Simulation summary

With HSE06+D3, we obtain for Ag₂BiSbS₂Cl₄ in Amm2 a strong-absorption onset (α = 10 μm⁻¹) of 3.372 eV, a reflectance R at λ = 589 nm of 19.55 %, an index of refraction at 589 nm of 2.585, an extinction coefficient at 589 nm of 0.014, an index of refraction at 193 nm of 1.859 and an extinction coefficient at 193 nm of 1.718. Calculations on KBrI6 in R-3m with DFT-r2SCAN (remark: doubtful: it relaxed to a cell whose proportions differ from the given one's by over 8%) yield a strong-absorption onset (α = 10 μm⁻¹) of 1.909 eV, a reflectance R at λ = 589 nm of 24.30 %, an index of refraction at 589 nm of 2.851, an extinction coefficient at 589 nm of 0.484, an index of refraction at 193 nm of 1.913 and an extinction coefficient at 193 nm of 0.797. Calculations on TlAgMnSnI₆ in R3 with DFT-HSE06 yield a strong-absorption onset (α = 10 μm⁻¹) of 3.392 eV, a reflectance R at λ = 589 nm of 18.16 %, an index of refraction at 589 nm of 2.485, an extinction coefficient at 589 nm of 0.000, an index of refraction at 193 nm of 1.917 and an extinction coefficient at 193 nm of 1.610. Calculations on BaBi₂S₄ in Cmcm (with the lattice vectors of SrBi₂S₄) with DFT-HSE06 yield a strong-absorption onset (α = 10 μm⁻¹) of 2.476 eV, a reflectance R at λ = 589 nm of 33.46 %, an index of refraction at 589 nm of 3.741, an index of refraction at 193 nm of 1.377 and an extinction coefficient at 193 nm of 1.615. With DFT-HSE06, we obtain for CsMgZn₃As₃ in Pmm2 a strong-absorption onset (α = 10 μm⁻¹) of 2.670 eV, a reflectance R at λ = 589 nm of 30.87 %, an index of refraction at 589 nm of 3.496, an extinction coefficient at 589 nm of 0.113, an index of refraction at 193 nm of 1.210 and an extinction coefficient at 193 nm of 2.420. With r²SCAN+D3(BJ), we obtain for montroydite (HgO) in Pnma (-2.4% uniaxial strain along [010], other dimensions held) a strong-absorption onset (α = 10 μm⁻¹) of 2.798 eV, a reflectance R at λ = 589 nm of 21.67 %, an index of refraction at 589 nm of 2.712, an extinction coefficient at 589 nm of 0.266, an index of refraction at 193 nm of 1.844 and an extinction coefficient at 193 nm of 1.107. As measured, unstrained HgO (montroydite, Pnma) has a refractive index of 2.5 (at 589 nm). With r²SCAN+D3(BJ), we obtain for Sb₂O₃ in C2/m a strong-absorption onset (α = 10 μm⁻¹) of 2.754 eV, a reflectance R at λ = 589 nm of 23.39 %, an index of refraction at 589 nm of 2.873, an extinction coefficient at 589 nm of 0.012, an index of refraction at 193 nm of 1.946 and an extinction coefficient at 193 nm of 1.387. Experiment gives Sb2O3 (phase not stated) a refractive index of 2.087. Calculations on H₂Ca₂O₃ in P-3m1 (under uniaxial strain of -0.8% in the [11-20] direction) with r²SCAN+rVV10 yield a strong-absorption onset (α = 10 μm⁻¹) of 5.605 eV, a reflectance R at λ = 589 nm of 7.182 %, an index of refraction at 589 nm of 1.732, an extinction coefficient at 589 nm of 0.000, an index of refraction at 193 nm of 1.898 and an extinction coefficient at 193 nm of 0.451. With rev-vdW-DF2, we obtain for CdSnMg2O4 in Pmm2 a strong-absorption onset (α = 10 μm⁻¹) of 1.614 eV, a reflectance R at λ = 589 nm of 24.84 %, an index of refraction at 589 nm of 2.419, an extinction coefficient at 589 nm of 1.088, an index of refraction at 193 nm of 1.691 and an extinction coefficient at 193 nm of 1.034. Calculations on KAlSiO4 in I-4 with DFT-PBEsol yield a strong-absorption onset (α = 10 μm⁻¹) of 6.631 eV, a reflectance R at λ = 589 nm of 5.139 %, an index of refraction at 589 nm of 1.586, an extinction coefficient at 589 nm of 0.000, an index of refraction at 193 nm of 1.892 and an extinction coefficient at 193 nm of 0.119. Measurements on KAlSiO4 (kaliophilite) find a refractive index of 1.532 (at 589 nm). Calculations on 8H-SiC with GW (G₀W₀@HSE06) yield a strong-absorption onset (α = 10 μm⁻¹) of 5.755 eV, a reflectance R at λ = 589 nm of 18.77 %, an index of refraction at 589 nm of 2.529, an extinction coefficient at 589 nm of 0.000, an index of refraction at 193 nm of 3.660 and an extinction coefficient at 193 nm of 0.472. In experiments on SiC (hexagonal, P63mc), the refractive index is 2.68 (single crystal, at 495.9 nm, 298 K). With DFT-HSE06, we obtain for MgIn₂HfN₄ in P2/m a strong-absorption onset (α = 10 μm⁻¹) of 3.812 eV, a reflectance R at λ = 589 nm of 21.36 %, an index of refraction at 589 nm of 2.719, an extinction coefficient at 589 nm of 0.000, an index of refraction at 193 nm of 2.721 and an extinction coefficient at 193 nm of 1.692. With evGW0@r²SCAN, we obtain for coesite (SiO₂) in C2/c (+2% equibiaxial strain in (100)) a strong-absorption onset (α = 10 μm⁻¹) of 10.73 eV, a reflectance R at λ = 589 nm of 3.933 %, an index of refraction at 589 nm of 1.495, an extinction coefficient at 589 nm of 0.000, an index of refraction at 193 nm of 1.563 and an extinction coefficient at 193 nm of 0.000. Experiment gives unstrained SiO2 (coesite, monoclinic, C2/c) a refractive index of 1.599 (at 589 nm). With DFT-HSE06, we obtain for Ca₃Sn₂GeF₁₈ in R32 (with the lattice vectors of Sr₃Sn₂GeF₁₈) a strong-absorption onset (α = 10 μm⁻¹) of 8.477 eV, a reflectance R at λ = 589 nm of 2.357 %, an index of refraction at 589 nm of 1.363, an extinction coefficient at 589 nm of 0.000, an index of refraction at 193 nm of 1.442 and an extinction coefficient at 193 nm of 0.000. With DFT-HSE06, we obtain for Mg₂Nb₂O₇ in C2/m a strong-absorption onset (α = 10 μm⁻¹) of 5.542 eV, a reflectance R at λ = 589 nm of 9.877 %, an index of refraction at 589 nm of 1.917, an extinction coefficient at 589 nm of 0.000, an index of refraction at 193 nm of 2.322 and an extinction coefficient at 193 nm of 0.689. Calculations on c-BN (+3.6% [110]/[001] shear strain) with DFT-r2SCAN yield a strong-absorption onset (α = 10 μm⁻¹) of 9.316 eV, a reflectance R at λ = 589 nm of 12.77 %, an index of refraction at 589 nm of 2.112, an extinction coefficient at 589 nm of 0.000, an index of refraction at 193 nm of 2.340 and an extinction coefficient at 193 nm of 0.000. Experimentally, unstrained BN (zincblende, F-43m) has a refractive index of 2.117 (nominally at 540-590 nm). With r²SCAN+rVV10, we obtain for CdSnSSe in P63mc a strong-absorption onset (α = 10 μm⁻¹) of 1.756 eV, a reflectance R at λ = 589 nm of 26.89 %, an index of refraction at 589 nm of 2.948, an extinction coefficient at 589 nm of 0.737, an index of refraction at 193 nm of 1.966 and an extinction coefficient at 193 nm of 1.811. Calculations on hexagonal SrNiO3 in P63/mmc (at 6 GPa) with DFT-PBEsol yield a strong-absorption onset (α = 10 μm⁻¹) of 1.706 eV, a reflectance R at λ = 589 nm of 40.93 %, an index of refraction at 589 nm of 3.882, an extinction coefficient at 589 nm of 1.565, an index of refraction at 193 nm of 1.472 and an extinction coefficient at 193 nm of 1.219. With DFT-PBEsol, we obtain for ordered Cs₀.₂₅Rb₀.₂₅K₀.₅SrBi in I4mm ((001) plane strained biaxially by +1.6%, remaining dimensions unchanged) a strong-absorption onset (α = 10 μm⁻¹) of 1.648 eV, a reflectance R at λ = 589 nm of 36.76 %, an index of refraction at 589 nm of 3.718, an extinction coefficient at 589 nm of 1.121, an index of refraction at 193 nm of 0.767 and an extinction coefficient at 193 nm of 0.892. With r²SCAN+rVV10, we obtain for BaSrAgBi in F-43m a strong-absorption onset (α = 10 μm⁻¹) of 0.674 eV, a reflectance R at λ = 589 nm of 33.81 %, an index of refraction at 589 nm of 3.322, an extinction coefficient at 589 nm of 1.181, an index of refraction at 193 nm of 0.815 and an extinction coefficient at 193 nm of 1.506. Calculations on LaTaN2O in P3221 with HSEsol yield a strong-absorption onset (α = 10 μm⁻¹) of 2.644 eV, a reflectance R at λ = 589 nm of 26.57 %, an index of refraction at 589 nm of 3.127, an extinction coefficient at 589 nm of 0.001, an index of refraction at 193 nm of 2.161 and an extinction coefficient at 193 nm of 1.444. With DFT-PBEsol, we obtain for Pb₃Te₂Br₂ in C2/m (+0.75% equibiaxial strain in (001)) a strong-absorption onset (α = 10 μm⁻¹) of 1.678 eV, a reflectance R at λ = 589 nm of 48.28 %, an index of refraction at 589 nm of 4.727, an extinction coefficient at 589 nm of 1.939, an index of refraction at 193 nm of 1.153 and an extinction coefficient at 193 nm of 1.184. With DFT-PBEsol, we obtain for 18R-ZnS in R3m (remark: doubtful) a strong-absorption onset (α = 10 μm⁻¹) of 3.587 eV and an extinction coefficient at 589 nm of 0.020. Calculations on Mg₇MnO₈ in P4/mmm (under uniaxial strain of +1% in the [110] direction) with mBJ yield a strong-absorption onset (α = 10 μm⁻¹) of 6.742 eV, a reflectance R at λ = 589 nm of 5.918 %, an index of refraction at 589 nm of 1.643, an extinction coefficient at 589 nm of 0.000, an index of refraction at 193 nm of 1.905 and an extinction coefficient at 193 nm of 0.051.